## SnICl (Pmn21)
rev-vdW-DF2 results
average volume per atom: 33.4 Å³/atom